First-principles data

GGA-PBE run on rock-salt lanthanum monoantimonide(001) surface, 9.8 Å thick film finished: surface energy = 0.49 J m⁻²
PW91 run on BPS4 (space group I-4), (100) surface, 10.6 Å film (remark: doubtful: it includes the strain energy of another functional's geometry) finished: surface energy = 0.47 J m⁻²
PW91 run on TiO2 (space group P6222), (10-11) surface, 7.8 Å film (remark: doubtful: it includes the strain energy of another functional's geometry) finished: surface energy = 0.32 J m⁻² [measured: TiO2 (rutile, P42/mnm): mean surface energy 2.2 J/m² (surface enthalpy)]
GGA-PBEsol run on hexagonal niobium disilicide(0001) surface, 4.4 Å thick film finished: surface energy = 2.40 J m⁻²